Calculated properties

When a Ni atom occupying a Si lattice site in 4H-SiC (4H polytype, charge -1, spin 3/2, on the hexagonal site of Si, about C3v symmetry, nucleus: C with 4 Si at 1.88 to 1.90 Å, 4.77 Å from the atom with the most spin, mean of 3 alike) is calculated with r2SCAN on HSE06 geometries (remark: in a test radical the isotropic part was over 25% off the all-electron value), the isotropic ¹³C hyperfine coupling a is 3.00 MHz and the axial ¹³C hyperfine coupling b (A∥ = a + 2b) is 0.58 MHz.
When F at a substitutional site in cubic diamond (C) (charge +2, spin 1/2, about C3v symmetry, nucleus: C with 4 C at 1.53 to 1.57 Å, 2.31 Å from the atom with the most spin, mean of 6 alike) is calculated with r2SCAN on HSE06 geometries (remark: in a test radical the isotropic part was over 25% off the all-electron value), the isotropic ¹³C hyperfine coupling a is 15.6 MHz and the axial ¹³C hyperfine coupling b (A∥ = a + 2b) is 1.24 MHz.